Compound	Symmetry	System	Functional	Result
NaFeO$_{2}$·H$_{2}$O	#19	-	r2SCAN+rVV10	calculated band gap 2.85 eV
zirconium chromium arsenide ZrCr$_{4}$As$_{2}$	#136	double counting: fixed, kelvin: 600	PBEsol+DMFT at 600 K with a fixed double counting, paramagnetic	E$_{g}$ (DMFT, paramagnetic) 0.0 eV; DMFT quasiparticle mass enhancement m*/m$_{b}$ 3.1; Sommerfeld coefficient γ per formula unit from DMFT 79.8 mJ/(mol K²); largest persistent on-site moment along one axis in the paramagnetic DMFT solution 1.6 μB; largest instantaneous local magnetic moment along one axis from DMFT 2.63 μB
intermetallic Pa$_{2}$Re	#191	-	PBE	magnetic moment 0.00 μB per atom
lanthanum aluminum silicide La$_{2}$AlSi$_{2}$	#71	-	r2SCAN	volume 23.6 A^3/atom